First-principles data

α-cristobalite SiO2(101) with 4.9 single silanols per nm², band of the bend of OH bonded to Hf (2 modes per cell) at the reacting site before the step Hf-O-H* + SiH3(NiPr2) → Hf-O-SiH3* + HNiPr2 (earlier: HfCl4 binds at O-H and loses Cl as HCl, then H2O replaces the grafted group's Cl with OH, releasing HCl (three times)), 1.6 nm² cell
functional: rev-vdW-DF2
remark: such values missed their lab check in r2SCAN+rVV10; less sure, as it couples to atoms that were held
harmonic wavenumber (intensity-weighted mean): 636 cm-1

Si(111), with one H on each top Si atom, band of the Si-H stretch of SiH bonded to three Si (the higher in wavenumber of 2 such; 3 modes per cell) at the reacting site after the step Si-H* + SiMe3(NMe2) → Si-SiMe3* + HNMe2, 1.2 nm² cell
functional: r2SCAN+rVV10
remark: the product may have lower forms
harmonic wavenumber (intensity-weighted mean): 2178 cm-1
anharmonic wavenumber (Morse estimate): 2100 cm-1
harmonic wavenumber with D in place of H: 1565 cm-1